First-principles data

crystal  symmetry  method  remark  highest optical phonon frequency at Γ [1/cm]
PbSiO4  F-43m  SevenNet-l3i5 (machine-learned potential)  without LO-TO splitting  978